| crystal | space group | functional | result |
|---|---|---|---|
| tetragonal ZnMgSr2 | No. 123 | HSE06 | stiffness matrix element C13 16.94 GPa; stiffness matrix element C33 26.05 GPa; stiffness matrix element C44 20.06 GPa; ν_VRH 0.234; v_L (polycrystal) 3.482 km/s; speed of sound (shear waves, polycrystal) 2.051 km/s |
| tetragonal PtRh2Sc | No. 123 | PBEsol | stiffness matrix element C13 170.5 GPa; stiffness matrix element C33 316.8 GPa; stiffness matrix element C44 148.0 GPa; unscreened plasma energy averaged over polarisation directions 6.022 eV; Drude ħω_p (ab-plane component) 5.927 eV; free-carrier plasma energy in the c direction 6.207 eV |
| tetragonal InMgZr2 | No. 139 | PBEsol | stiffness matrix element C13 71.37 GPa; stiffness matrix element C33 122.6 GPa; stiffness matrix element C44 79.76 GPa; unscreened plasma energy averaged over polarisation directions 4.269 eV; Drude ħω_p (ab-plane component) 4.806 eV; free-carrier plasma energy in the c direction 2.910 eV |
| rhombohedral ZnCd3SeTe3 | No. 160 | PBEsol | stiffness matrix element C13 30.65 GPa; stiffness matrix element C33 78.62 GPa; stiffness matrix element C44 13.55 GPa; ν_VRH 0.342; v_L (polycrystal) 3.390 km/s; speed of sound (shear waves, polycrystal) 1.662 km/s |
| rhombohedral PbB2SnO6 | No. 148 | PBEsol | stiffness matrix element C13 86.85 GPa; stiffness matrix element C33 117.3 GPa; stiffness matrix element C44 40.13 GPa; ν_VRH 0.322; v_L (polycrystal) 5.465 km/s; speed of sound (shear waves, polycrystal) 2.803 km/s |
| Ca3Al2O6 | I4/mmm | HSE06 | stiffness matrix element C13 64.91 GPa; stiffness matrix element C33 274.0 GPa; stiffness matrix element C44 79.13 GPa; ν_VRH 0.277 |
| Al2AsSb | P-4m2 | GAM | stiffness matrix element C13 34.67 GPa; stiffness matrix element C33 86.94 GPa; stiffness matrix element C44 42.63 GPa; ν_VRH 0.225; Vickers hardness H_V from an empirical formula 5.248 GPa; v_L (polycrystal) 5.073 km/s |
| rhombohedral BiSr2Cl | No. 166 | PBEsol | stiffness matrix element C13 17.70 GPa; stiffness matrix element C33 22.21 GPa; stiffness matrix element C44 17.43 GPa; ν_VRH 0.279; v_L (polycrystal) 2.776 km/s; speed of sound (shear waves, polycrystal) 1.538 km/s |
| La2SbTe | P4/mmm | PBEsol | stiffness matrix element C13 13.04 GPa; stiffness matrix element C33 159.0 GPa; stiffness matrix element C44 16.33 GPa; unscreened plasma energy averaged over polarisation directions 3.740 eV; Drude ħω_p (ab-plane component) 3.712 eV; free-carrier plasma energy in the c direction 3.796 eV |
| BaCaAg2Te2F2 | P4mm | PBEsol | stiffness matrix element C13 43.51 GPa; stiffness matrix element C33 60.44 GPa; stiffness matrix element C44 22.97 GPa; ν_VRH 0.329; v_L (polycrystal) 3.545 km/s; speed of sound (shear waves, polycrystal) 1.791 km/s |
| PtIrAl2 | I-4m2 | PBEsol | stiffness matrix element C13 155.3 GPa; stiffness matrix element C33 302.3 GPa; stiffness matrix element C44 14.49 GPa; unscreened plasma energy averaged over polarisation directions 5.292 eV; Drude ħω_p (ab-plane component) 5.513 eV; free-carrier plasma energy in the c direction 4.820 eV |
| tetragonal GaAl2Zr | No. 139 | HSE06 | stiffness matrix element C13 43.05 GPa; stiffness matrix element C33 221.2 GPa; stiffness matrix element C44 92.73 GPa; ν_VRH 0.183; v_L (polycrystal) 6.684 km/s; speed of sound (shear waves, polycrystal) 4.164 km/s |